Simulation summary

ωB97M-V//r²SCAN+rVV10 run on aminated monoclinic HfO2(001), with 3.8 bridging NH2 and 3.8 bridging OH per nm², bis(ethylcyclopentadienyl)ruthenium adsorbed, 1.06 nm² cell (remark: not checked against measurements; crowded by its periodic images; the slab has a lower form) finished: molecular adsorption energy (negative if bound) = -1.11 eV
rev-vdW-DF2//r²SCAN+rVV10 run on bare Ru(10-10), MoCl5 adsorbed on a full inhibitor layer of (dimethylamino)trimethylsilane (bound by SiMe3(NMe2) → SiC5H14N* + ½ H2; 2.2 per nm²), 0.92 nm² cell (remark: not checked against measurements; its electronic state is in doubt; r2SCAN+rVV10's magnetism here may be an artefact) finished: molecular adsorption energy (negative if bound) = -5.16 eV
optB88-vdW//r²SCAN+rVV10 run on TiN(111) slab with F adatoms filling all the positions that would continue the N sublattice, tricarbonyl(2,3-dimethylbutadiene)ruthenium adsorbed, A = 0.93 nm² per cell (remark: not checked against measurements) finished: molecular adsorption energy (negative if bound) = -0.71 eV
HSE06-D3(BJ)//r²SCAN+rVV10 run on amorphous SiO₂ slab terminated by 4.1 F per nm², methoxo(methyl)bis(methylcyclopentadienyl)hafnium adsorbed, A = 1.45 nm² per cell (remark: not checked against measurements; one patch of a glass that a learned potential made; the adsorbed molecule has a nearly broken bond; the slab has a lower form) finished: molecular adsorption energy (negative if bound) = -0.95 eV
optB88-vdW//r²SCAN+rVV10 run on bare W(110), tetrakis(dimethylamido)hafnium adsorbed on a full inhibitor layer of (tert-butyl)(dimethylamino)dimethylsilane (bound by SiMe2(tBu)(NMe2) → SiC8H20N* + ½ H2; 2.0 per nm²), 1.48 nm² cell (remark: not checked against measurements) finished: molecular adsorption energy (negative if bound) = -0.95 eV